Computed values

## amorphous Ta2O5 with 4.7 OH per nm², reaction Ru(tmm)(CO)3 → Ru(tmm)(CO)2* + CO (Ru(tmm)(CO)3 = tricarbonyl(trimethylenemethane)ruthenium) at a full inhibitor layer of butanethiol (bound by BuSH + OH* → C4H9S* + H2O; 3.1 per nm²), less one molecule per cell,, 1.27 nm² cell
optB88-vdW//r2SCAN+rVV10 results
remark: not checked against measurements; an unconfirmed saddle; one patch of a glass that a learned potential made; the slab has a lower form
transition-state energy (relative to the separated reactants): 0.94 eV
activation barrier (from the adsorbed state): 2.19 eV
shift of the transition-state energy by the inhibitor (inhibited less uninhibited surface, each at its best site): 0.40 eV